Calculated properties

When the clean (10-10) surface of AlN following HCl adsorption to a coverage of 4.3 molecules/nm² (lateral cell area of 0.93 nm²) is calculated with r2SCAN+rVV10 (remark: from a provisional projection), the average Cl–Al ICOHP of added Cl bonded to 1 Al is -7.17 eV and the average Cl–Al ICOBI of added Cl atoms coordinated to 1 Al is 0.82. When initially clean amorphous Al2O3 after adsorption of 14.4 HCl/nm² (lateral cell area of 1.11 nm²) is calculated with r2SCAN+rVV10 (remark: a rebuilt layer, which a real surface needn't reach; from a provisional projection; one patch of a glass that a learned potential made), the average Cl–Al ICOHP of added Cl bonded to 1 Al is -6.33 eV and the average Cl–Al ICOBI of added Cl atoms coordinated to 1 Al is 0.74.